Simulation summary

1. SnZnSe2 (space group P3m1), at 4 GPa: HSE06+D3(BJ) calculated smallest direct gap 0.775 eV
2. Co2AgGe4 (space group R-3m): PET-OMat-S (machine-learned potential) (remark: without LO-TO splitting) highest zone-center phonon 239 cm⁻¹
3. NiGa2S4 (space group C2/m), -3% biaxial strain parallel to (001): rev-vdW-DF2 lattice constant a 6.083 Å, lattice constant b 3.501 Å, lattice constant c 12.23 Å, density 4.163 g/cm³, mean distance to the nearest neighbour 2.276 Å, shortest distance from Ga to its first shell of neighbours 2.242 Å
4. C8H6Se2 (space group P21/c), at a pressure of 6 GPa: PET-OMat-S+D3(BJ) (machine-learned potential) volume 9.5 Å³ per atom
5. MgSc2Ir (space group P4/mmm), +0.5% biaxial strain in the (110) plane: vdW-DF-C09 volume 20.0 Å³ per atom
6. Hf2Zr2S7Se (space group P3m1): r2SCAN+D3(BJ) calculated smallest direct gap 1.353 eV
7. Pd2GeS6 (space group C2/m): rev-vdW-DF2 formation energy -0.35 eV per atom
8. Ca2PdAu3In2 (space group P3m1): LAK density of states within about 0.2 eV of the Fermi level 0.449 states/eV per atom
9. MgGa2HfO6 (space group R3), +3% [0001] uniaxial strain: MN15-L calculated band gap 4.45 eV
10. Sc5HfAu4 (space group P4/mmm): r2SCAN+rVV10 density of states within about 0.2 eV of the Fermi level 0.702 states/eV per atom
11. NbMnIrAl (space group F-43m): PBEsol formation energy -0.53 eV per atom
12. Lu3TlC (space group Pm-3m): r2SCAN lattice constant a 4.761 Å, density 11.41 g/cm³, mean distance to the nearest neighbour 2.578 Å